First-principles data

(101)-oriented La2MoO5 surface in No. 87, O-terminated, with La beneath, from the bulk band edges by r²SCAN+U => ionization energy 4.2 eV
(001)-oriented Ba2CaUO6 surface in No. 14, O-terminated, with 2 Ba beneath, from the bulk band edges by HSE06 hybrid DFT => ionization energy 4.9 eV
(40-1)-oriented SnSe5 surface in No. 12, Se-terminated, with Se, Sn and Se beneath, from the bulk band edges by r²SCAN+rVV10 => ionization energy 6.2 eV
MnInF3 in P-1, (010) surface, ending in 2 F over Mn, from the bulk band edges by r²SCAN+U+rVV10 => ionization energy 4.4 eV
(110)-oriented Li4SeO5 surface in No. 15, Li-terminated, with O beneath, from the bulk band edges by r2SCAN meta-GGA => ionization energy 6.0 eV
(210)-oriented GdBiO4 surface in No. 14, terminated by 2 O (out of 3 O), with O, O, O, O (out of 3 O) and O beneath, from the bulk band edges by r2SCAN meta-GGA => ionization energy 6.6 eV
(110)-oriented PtAsP surface in No. 198, As-terminated, with Pt2AsP beneath, from the bulk band edges by r2SCAN meta-GGA => ionization energy 5.2 eV
(01-12)-oriented SrHf(BO3)2 surface in No. 148, O-terminated, with B, O, O and SrHf beneath, from the bulk band edges by r2SCAN meta-GGA => ionization energy 7.7 eV
RbAg3Te2 in C2/m, (111) surface, ending in Ag over Te, from the bulk band edges by HSE06 hybrid DFT => ionization energy 4.5 eV
YCu7O12 in Im-3, (100) surface, ending in half a plane of Cu over 2 O, from the bulk band edges by HSE06 hybrid DFT => ionization energy 7.8 eV
strontium oxide chloride (Sr4OCl6) in No. 186, (21-30) surface, Cl-terminated, with Cl (out of SrOCl), Cl, a half-occupied layer of Sr, Sr, 2 Cl, a half-occupied layer of Sr, SrO (out of SrOCl) and Cl beneath, from the bulk band edges by r²SCAN+rVV10 => ionization energy 6.6 eV
(1110)-oriented MgHg2Cd2Te5 surface in No. 119, MgHg2Cd2Te5-terminated, with MgHg2Cd2Te5 beneath, from the bulk band edges by HSE06 hybrid DFT => ionization energy 5.6 eV
(100)-oriented Sr2Ni(PO4)2 surface in No. 14, terminated by a half-occupied layer of Sr2O2, with PO beneath, from the bulk band edges by r²SCAN+U => ionization energy 5.2 eV
(101)-oriented BaMg2O3 surface in No. 71, terminated by a half-occupied layer of Ba, with O beneath, from the bulk band edges by HSE06 hybrid DFT => ionization energy 3.9 eV
(010)-oriented C7H3AgN2O6 surface in No. 14, O-terminated, with ON beneath, from the bulk band edges by r²SCAN+rVV10 => ionization energy 6.3 eV
MnO(SO4) in C2/c, (11-1) surface, ending in O over Mn, from the bulk band edges by HSE06 hybrid DFT => ionization energy 8.0 eV
HP2-SiS2 in P21/c, (100) surface, ending in half a plane of Si over 0.5 S (out of 2 S), 1.5 S (out of 2 S), half a plane of Si and S, from the bulk band edges by r2SCAN meta-GGA => ionization energy 6.6 eV
(110)-oriented MgBeO2 surface in No. 33, BeO-terminated, with BeO beneath, from the bulk band edges by r2SCAN meta-GGA => ionization energy 7.8 eV
(001)-oriented ordered Hg0.25Cd0.75Te surface in No. 121, terminated by a half-occupied layer of Cd, with 2 Te beneath, from the bulk band edges by HSE06 hybrid DFT => ionization energy 5.4 eV
Sr2Mn(PO4)(P2O7) in No. 14, (011) surface, SrO4-terminated, with O beneath, from the bulk band edges by r²SCAN+U => ionization energy 6.8 eV
(101)-oriented SrAu2SnS4 surface in No. 23, terminated by a half-occupied layer of Au, with S beneath, from the bulk band edges by r²SCAN+rVV10 => ionization energy 5.8 eV
Sr6CaZr(BO3)6 in R-3, (10-11) surface, ending in Sr over 2 O, from the bulk band edges by HSE06 hybrid DFT => ionization energy 5.7 eV
(100)-oriented alpha-bismuth tetratitanate surface, terminated by a half-occupied layer of BiO, with a half-occupied layer of O, a half-occupied layer of O, a half-occupied layer of BiO and Ti beneath, from the bulk band edges by r2SCAN meta-GGA => ionization energy 6.4 eV
(110)-oriented Sr2SiO3Cl2 surface in No. 87, terminated by a half-occupied layer of Cl, with 2 O beneath, from the bulk band edges by HSE06 hybrid DFT => ionization energy 8.3 eV
(100)-oriented C11H18CdO10 surface in No. 2, O-terminated, with H (out of CH2O), O, CH (out of CH2O), HO (out of CH2O), CHO (out of CH2O) and H beneath, from the bulk band edges by r²SCAN+rVV10 => ionization energy 5.9 eV
(1-10)-oriented Cu4Mo5O17 surface in No. 2, O-terminated, with Cu, O and 2 O beneath, from the bulk band edges by HSE06 hybrid DFT => ionization energy 6.4 eV
(001)-oriented SrV3O8 surface in No. 12, terminated by a half-occupied layer of Sr, with O beneath, from the bulk band edges by HSE06 hybrid DFT => ionization energy 5.6 eV
(100)-oriented ZrGe2O6 surface in No. 15, O-terminated, with Ge, O and O beneath, from the bulk band edges by r2SCAN meta-GGA => ionization energy 8.6 eV
(11-20)-oriented willemite-type zinc orthogermanate surface, O-terminated, with 2 O beneath, from the bulk band edges by HSE06 hybrid DFT => ionization energy 9.1 eV
(001)-oriented Sm2Ta2O7Cl2 surface in No. 12, O-terminated, with SmO2 beneath, from the bulk band edges by HSE06 hybrid DFT (remark: 4f levels left out) => ionization energy 7.7 eV
(001)-oriented InSiSe3 surface in No. 12, Se-terminated, with Si beneath, from the bulk band edges by HSE06 hybrid DFT => ionization energy 5.6 eV
(010)-oriented Cu3AsS4 surface in No. 31, Cu2S2-terminated, with CuAsS2 beneath, from the bulk band edges by HSE06 hybrid DFT => ionization energy 5.5 eV